Compound  Space group  Case  Functional  Remark  Result
S2 Se3 Te1 Zn6  #156  neutral point defect v<sub>Se</sub> (site 1 of 3), 36-atom cell  vdW-DF-C09  -  theoretical largest eigenvalue gap in the neighborhood of the Fermi level 0.530 eV; theoretical gap between the highest occupied and lowest unoccupied levels 0.530 eV
Cd2 S3 Zn1  #5  -  PBEsol  -  theoretical bandgap 1.24 eV
lithium selenogallate(11-20) slab  #160  4.1 Å film  MS2  -  ionisation energy 6.52 eV
Ge1 Pb2 Se4 Sn1  #123  -  optB88-vdW  doubtful: the cell and its end members may not have kept one structure  energy of mixing ΔE<sub>mix</sub> (reference states: SnPb<sub>3</sub>Se<sub>4</sub> and SnGe<sub>3</sub>Se<sub>4</sub>, both in space group Pm-3m) 27.37 meV/atom
ReAg2Cl6  R-3  sheet, 1 layer  rev-vdW-DF2  -  cleavage energy 0.26 J/m²
lanthanum yttriate  -  (010) film, about 8 Å thick (on the ordered crystal's own axes), with Sc for the outermost La  LDA  -  CBM depth below vacuum 2.43 eV
Mo1 S1 Te1  -  point defect Br<sub>S</sub> in a sheet, 1 in 12  PBE  doubtful  workfunction 3.46 eV
rock-salt tantalum monocarbide(110) slab  #225  11.0 Å film  PBEsol  -  average distance from each atom to its closest neighbor 2.174 Å; z<sub>max</sub> − z<sub>min</sub> of the slab's atomic positions 9.473 Å; minimum distance between any two atoms 2.091 Å
Mo1 Te4 V1  #51  sheet, 2 layers  LDA  -  density of electronic states g(E) within roughly 0.2 eV on either side of the Fermi level 0.665 states/eV per atom
Mo3 Na1 S3  #176  point defect Ag<sub>Na</sub>, 1 in 4  PET-OMat-S (machine-learned potential)  -  substitution energy E<sub>sub</sub> 2.45 eV
Co2 Mg1  #194  -  r2SCAN  doubtful: it includes the strain energy of another functional's geometry  enthalpy of formation 0.01 eV per atom
Sr3CrN3  P63/m  -  PBEsol  -  density of electronic states g(E) within roughly 0.4 eV on either side of the Fermi level 0.285 states/eV per atom